Simulation summary

compound, symmetry, method, largest local moment [μ_B], saturation magnetisation μ_0M_s [T], magnitude of the spin polarisation of the Fermi-level density of states [%], energy by which FM order is favored over the best competing order [meV per magnetic atom]
orthorhombic CoMoP, "Pnma, orthorhombic", DFT (r2SCAN), 0.38, 0.04, 38, 3